DFT results

r2SCAN+U+rVV10 gives VFr2Cl6 (I4/mmm) a formation energy of -1.8 eV/atom. r2SCAN+rVV10 predicts that KBr2Cl (Cm) has a formation energy of -1.1 eV/atom. r2SCAN gives Sr2Pt4CuAs3 (P-4m2) a formation energy of -0.8 eV/atom. r2SCAN gives Ga3Mn (P42/mnm) a formation energy of -0.1 eV/atom. r2SCAN gives InPtLa4 (F-43m) a formation energy of -0.7 eV/atom. r2SCAN gives AuPtTeO6 (C2/c) a formation energy of -0.6 eV/atom. r2SCAN gives SnTa2Hf (P21/m) a formation energy of -0.2 eV/atom. r2SCAN+U predicts that VCa6O8 (I4/mmm) has a formation energy of -3.1 eV/atom. r2SCAN predicts that OsZrGe (P-62m) has a formation energy of -0.7 eV/atom. r2SCAN gives Al2AgCa5 (I4/mcm) a formation energy of -0.2 eV/atom. r2SCAN predicts that Ru2Y3 (P63/m) has a formation energy of -0.3 eV/atom. r2SCAN+rVV10 predicts that C15H10Br2N2O2 (P-1) has a formation energy of -0.1 eV/atom. r2SCAN+rVV10 predicts that Ba5Te4Se (Immm) has a formation energy of -2.2 eV/atom. r2SCAN predicts that Zn2Au2ZrMg (P-3m1) has a formation energy of -0.5 eV/atom. r2SCAN gives InCdRbF6 (Imma) a formation energy of -2.7 eV/atom. r2SCAN+rVV10 gives Hg2In2ThI6 (C2/m) a formation energy of -0.7 eV/atom.